DFT results

At the PET-OMat-S (machine-learned potential) level, intermetallic Fe$_4$CoPt$_2$Ni (Cm, monoclinic) (biaxially strained by -1.5% in the (001) plane) shows an energy relative to the unstrained cell of 4.344 meV/atom and a mean in-plane stress, positive in tension of -3.792 GPa.

According to LDA, the tungsten molybdenum sulfide W$_3$MoS$_8$ (Pmm2, orthorhombic) (biaxially strained by -2.4% in the (010) plane) has an energy relative to the unstrained cell of 19.91 meV/atom and a mean in-plane stress, positive in tension of -8.210 GPa.

At the revTPSS level, SnSi$_2$C$_3$ (P3m1, trigonal) (-3% (0001) biaxial strain, out-of-plane dimension fixed) shows an energy relative to the unstrained cell of 32.72 meV/atom and a mean in-plane stress, positive in tension of -14.74 GPa.

At the PET-MAD-S 1.6 (machine-learned potential) level, the barium titanium platinum oxide Ba$_4$Ti$_2$PtO$_{10}$ (Cmce, orthorhombic) (ε_[010] = +2%, uniaxial) shows an energy relative to the unstrained cell of 2.131 meV/atom and a uniaxial stress, positive in tension of 2.235 GPa.

According to PET-OMat-S+D3(BJ) (machine-learned potential), Co4GeSi3 (R3) (+2% biaxial strain in the (10-10) plane) has an energy relative to the unstrained cell of 10.47 meV/atom and a mean in-plane stress, positive in tension of 7.500 GPa.

At the GGA-PBE level, a two-dimensional structure of Hg$_6$Si$_2$O$_7$ (uniaxial strain ε$_{xx}$ = -1.2%, x ∥ shortest lattice vector) shows an energy relative to the unstrained cell of 0.313 meV/atom and a uniaxial stress, positive in tension of -0.128 N/m.

According to PET-MAD-S 1.6 (machine-learned potential), Zr2CN (P4/mmm) (+1.5% uniaxial strain along [100]) has an energy relative to the unstrained cell of 2.874 meV/atom and a uniaxial stress, positive in tension of 4.959 GPa.

According to PET-MAD-S 1.6 (machine-learned potential), the tantalum vanadium nitride TaVN$_2$ (P-6m2, hexagonal) (biaxially strained by -2.4% in the (10-10) plane) has an energy relative to the unstrained cell of 26.40 meV/atom and a mean in-plane stress, positive in tension of -18.76 GPa.